Computed values

| formula | space group | theory | result |
|---|---|---|---|
| tetragonal Bi4Pd15Sb | No. 123 | r²SCAN | avg. Bader charge (Pd) -0.21 e; avg. Bader charge (Bi) 0.63 e; avg. Bader charge (Sb) 0.62 e |
| tetragonal MnMgGe | No. 129 | r²SCAN | imaginary part of the dielectric constant due to interband transitions at 0.5 eV 7.6; imaginary part of the dielectric constant due to interband transitions at 0.75 eV 7.9; imaginary part of the dielectric constant due to interband transitions at 1 eV 12; imaginary part of the dielectric constant due to interband transitions at 1.25 eV 12; imaginary part of the dielectric constant due to interband transitions at 1.5 eV 16; imaginary part of the dielectric constant due to interband transitions at 2 eV 19 |
| orthorhombic Al2Fr2As2O7 | No. 44 | r²SCAN | splitting of the top two valence bands 0.39 eV |
| monoclinic Cu3KF8 | No. 12 | r²SCAN shifted to the HSE06 gap | principal refractive index at 589 nm (38° from a) 1.74; refractive index along the b axis at 589 nm 1.90; n(589 nm) at 44° from c 2.14 |
| tetragonal Ga5AgRu4 | No. 123 | r²SCAN | number of electrons in occupied 4p states per Ga atom 2.1; normalized first moment of the occupied Ga 4p projected density of states about E_F -4.14 eV |
| orthorhombic C5H2Cl2N4 | No. 19 | r²SCAN+rVV10 shifted to the HSE06 gap | n_∞ 1.83; ε_∞ 3.33; refractive index n (λ = 589 nm) 1.88; double refraction at long wavelengths 0.270; 589 nm birefringence 0.290; Abbe number V_d 21 |
| monoclinic Au2Ag3Pd2 | No. 12 | r²SCAN | elastic stiffness C46 1.5 GPa |
| orthorhombic SrB2O4 | No. 60 | r²SCAN | elastic stiffness C11 184 GPa; elastic stiffness C12 65.6 GPa; elastic stiffness C13 55.9 GPa; elastic stiffness C22 262 GPa; elastic stiffness C23 28.9 GPa; elastic stiffness C33 67.1 GPa |
| Rb2MnCrS4 | Fddd | r²SCAN+rVV10 | B/G ratio 2.00; longitudinal elastic wave velocity (v_l) 3.34 km s⁻¹; shear-wave speed c_s 1.83 km s⁻¹; Debye sound velocity v_D 2.04 km s⁻¹; T_Debye 202 K; κ_ph,min 0.43 W/m·K |
| monoclinic LiSiF5 | No. 15 | r²SCAN | effective mass of electrons 0.68 m_e |
| tetragonal HgTl4I6 | No. 128 | r²SCAN+rVV10 | G-modulus 10.3 GPa; Young modulus 26.3 GPa; Poisson ratio 0.28; crystal density 7.32 g cm⁻³; hydrostatic bulk modulus 19.8 GPa; A^U 0.34 |
| tetragonal ordered SrSe0.25S0.75 | No. 123 | r²SCAN+rVV10 | compression modulus 52 GPa |